We ran harmonic transition-state theory on rev-vdW-DF2 on the reaction HCOOH* → HCO* + OH* on Rh(211) precovered with 1.7 (MeCp) per nm² (slab area 1.78 × 10⁻¹⁴ cm² per cell) (remark: this method missed its lab check on clean surfaces' barriers; the layer has a lower arrangement that the search missed) and found that its log₁₀ of the forward rate constant kf (s⁻¹) at 200 °C is 7.7, its log₁₀ of the forward rate constant kf (s⁻¹) at 300 °C is 8.7 and its log₁₀ of the forward rate constant kf (s⁻¹) at 400 °C is 9.3.

We ran harmonic transition-state theory on optB88-vdW//rev-vdW-DF2 on IrCl3* → IrCl2* + Cl* on Ir(111) precovered with 15.5 Zn/nm² (slab area 1.03 × 10⁻¹⁴ cm² per cell) (remark: the same calculation in rev-vdW-DF2 missed its lab check on clean surfaces' barriers; it may split as it lands; may be too fast, as any rise to the separated fragments isn't counted) and found that its log₁₀ of the forward rate constant kf (s⁻¹) at 200 °C is 11.2, its log₁₀ of the forward rate constant kf (s⁻¹) at 300 °C is 11.5 and its log₁₀ of the forward rate constant kf (s⁻¹) at 400 °C is 11.6.